First-principles data

formula	space group	case	functional	remark	result
monoclinic gallium(III) oxide	-	C_O-In_Ga	HSE06	the host may rearrange around C_O–In_Ga(+2); the host may rearrange around C_O(+2)	binding energy of the complex (positive if bound) for C_O•• + In_Ga× → (C_O–In_Ga)•• -0.09 eV
β-silicon carbide	-	Al_Si-Al_Si	HSE06	Al_Si(0) may not be converged	binding energy of the complex (positive if bound) for Fermi energy at the valence band edge 0.01 eV; binding energy of the complex (positive if bound) for neutral defects 0.01 eV
monoclinic hafnia	P2₁/c	Ca_Hf-In_Hf	PBE0	the host may rearrange around Ca_Hf–In_Hf(-1); the host may rearrange around Ca_Hf(0)	binding energy of the complex (positive if bound) for Ca_Hf× + In_Hf′ → (Ca_Hf–In_Hf)′ 0.57 eV
α-quartz silica	-	Ga_Si-Ge_Si	HSE06	-	binding energy of the complex (positive if bound) for Ga_Si× + Ge_Si× → (Ga_Si–Ge_Si)× 0.05 eV